{"compound": "Mg-substituted polar orthorhombic ZrO2 with Mg on 3.12% of cation sites, having compensating vacancies on 1.56% and uncompensated vacancies on 3.12% of its O sites", "system": "stress-free, Zr31MgO61 SQS supercell, one configuration", "method": "r2SCAN+rVV10", "remark": "not checked against measurements", "computed band gap (counting any defect levels) [eV]": 1.6}